Calculated properties

We ran OFR2 on Ge9Si (I-4) and found that its formation energy from the elements is 0.00 eV/atom. When Sn2SrSb2 (R-3m) is calculated with MACE-MPA-0 (machine-learned potential), the formation energy from the elements is -0.40 eV/atom. When OsO4 (I-42m) is calculated with HSE06+D3, the elastic constant C33 is 13.84 GPa, the elastic constant C44 is 6.86 GPa and the Hill-averaged Poisson ratio is 0.240. When GaNi2Fe (P4/mmm) (P = 7.5 GPa) is calculated with PBEsol, the net magnetic moment μ is 0.75 μB per atom. When GaNi2Fe (orthorhombic martensite) at ambient pressure is measured, the saturation moment per atom is 0.792 μB (5 K). When Mo2WPt6Cu3 (Cmmm) (+2% biaxial strain in the (001) plane) is calculated with r²SCAN, the D(E) averaged from about 0.4 eV below to about 0.4 eV above EF is 0.530 states/eV per atom, the ΔE vs. the undeformed cell is 9.582 meV per atom and the mean in-plane stress (negative in compression) is 4.913 GPa. We ran optPBE-vdW on In5N2Sb3 (Cm) and found that its D(E) averaged from about 0.2 eV below to about 0.2 eV above EF is 0.147 states/eV per atom. When W3Pt (Pm-3n) is calculated with MACE-MPA-0 (machine-learned potential), the average volume per atom is 15.5 Å3/atom. When Al2TeSe (P63mc) is calculated with PET-MAD-S 1.6+D3(BJ) (machine-learned potential), the formation energy from the elements is -0.59 eV/atom. When Ba2UCrO6 (Fm-3m) is calculated with PBEsol, the K0 is 155 GPa. We ran PBEsol on Bi2CaO4 (Fd-3m) and found that its formation energy from the elements is -1.69 eV/atom. When La2OSeF2 (R-3m) is calculated with SevenNet-0 (machine-learned potential), the modulus of rigidity (Hill average) is 34.65 GPa, the VRH Young's modulus is 90.84 GPa, the elastic constant C11 is 143.2 GPa, the elastic constant C12 is 76.09 GPa, the elastic constant C13 is 45.27 GPa and the elastic constant C33 is 114.3 GPa. When CoTaBaO6 (P312) (uud state) is calculated with N12, the net magnetic moment μ is 0.07 μB per atom. We ran LDA on Sn6Ru5Co (C2/m) (under biaxial strain of +2.4% in the (001) plane) and found that its D(E) averaged from about 0.4 eV below to about 0.4 eV above EF is 1.177 states/eV per atom, its spin polarization near EF is -16.45 % and its max. atomic spin moment ms is 0.943 Bohr magnetons. When Bi2Sb2Se3Te3 (R3m) (R3m order with 20% unlike pairs) is calculated with r2SCAN+D3(BJ), the average volume per atom is 30.8 Å3/atom. We ran r²SCAN on SnCr2NiO6 (R3) ((11-20)-plane biaxial strain: +1.5%, cell clamped out of plane) and found that its computed band gap is 2.14 eV. We ran HSE06 on InNiCoSb (Pmma) and found that its computed band gap is 0.00 eV.